Calculated properties

wurtzite Al<sub>0.75</sub>Sc<sub>0.25</sub>N containing 4.17 at.% indium relative to total cations (stress-free, one quasi-random Al34Sc12In2N48 cell, single domain) was studied in r2SCAN+rVV10, where its clamped-ion piezoelectric stress constant e33 equals -0.53 C/m², its e33 − e33^(0), with e33^(0) the clamped-ion term equals 2.64 C/m² and its clamped-ion C33 equals 387 GPa.
Within r2SCAN+rVV10, polar orthorhombic (Pca21) ZrO2 with Ca on 3.12% of the cation sites and compensating vacancies on 1.56% of the O sites ((111) film at +2% biaxial strain, one quasi-random Zr31CaO63 cell, single domain, axis 1 the long one and 3 along the polarization as counted from fluorite) is found to have a clamped-ion piezoelectric stress constant e33 of 0.60 C/m², an e33 − e33^(0), with e33^(0) the clamped-ion term of -1.85 C/m² and a clamped-ion C33 of 403 GPa.
Within r2SCAN+rVV10, wurtzite AlN with B on 16.7% of the cation sites ((0001) film at 0% biaxial strain, one quasi-random Al40B8N48 cell, single domain) is found to have a clamped-ion piezoelectric stress constant e33 of -0.47 C/m², an e33 − e33^(0), with e33^(0) the clamped-ion term of 1.66 C/m² and a clamped-ion C33 of 517 GPa.
wurtzite AlN with Ca on 8.33% of the cation sites and Si on 8.33% of the cation sites ((0001) film at 0% biaxial strain, one quasi-random Al40Ca4Si4N48 cell, single domain) was studied in r2SCAN+rVV10, where its clamped-ion piezoelectric stress constant e33 equals -0.44 C/m², its e33 − e33^(0), with e33^(0) the clamped-ion term equals 1.96 C/m² and its clamped-ion C33 equals 450 GPa.
wurtzite GaN containing 16.7 at.% dysprosium relative to total cations (stress-free, one quasi-random Ga40Dy8N48 cell, single domain) was studied in r2SCAN+rVV10, where its clamped-ion piezoelectric stress constant e33 equals -0.87 C/m², its e33 − e33^(0), with e33^(0) the clamped-ion term equals 2.13 C/m² and its clamped-ion C33 equals 391 GPa.
zinc- and zirconium-codoped wurtzite AlN, with 8.33% and 8.33% of cation sites occupied, respectively ((0001) film at 0% biaxial strain, one quasi-random Al40Zn4Zr4N48 cell, single domain) was studied in r2SCAN+rVV10, where its clamped-ion piezoelectric stress constant e33 equals -0.53 C/m², its e33 − e33^(0), with e33^(0) the clamped-ion term equals 2.29 C/m² and its clamped-ion C33 equals 438 GPa.
wurtzite Al<sub>0.75</sub>Sc<sub>0.25</sub>N containing 8.33 at.% gallium relative to total cations ((0001) film at -3% biaxial strain, one quasi-random Al32Sc12Ga4N48 cell, single domain) was studied in r2SCAN+rVV10, where its clamped-ion piezoelectric stress constant e33 equals -0.73 C/m², its e33 − e33^(0), with e33^(0) the clamped-ion term equals 2.02 C/m² and its clamped-ion C33 equals 440 GPa.
Within r2SCAN+rVV10, wurtzite AlN containing 4.17 at.% ytterbium relative to total cations (stress-free, one quasi-random Al46Yb2N48 cell, single domain) is found to have a clamped-ion piezoelectric stress constant e33 of -0.45 C/m², an e33 − e33^(0), with e33^(0) the clamped-ion term of 2.03 C/m² and a clamped-ion C33 of 457 GPa.